Simulation summary

PBEsol on HSE06 geometries predicts that a niobium–lanthanum defect pair (Nb_Hf–La_Hf) in monoclinic HfO2 (P21/c) (charge -1, spin 1/2, about C1 symmetry, nucleus: O with 3 Hf at 2.07 to 2.32 Å, 1 Nb at 2.27 Å and 1 O at 2.37 Å, 2.27 Å from the atom with the most spin) (remark: the sign means little, as η is near 1) has a C_Q(¹⁷O) of 1.23 MHz.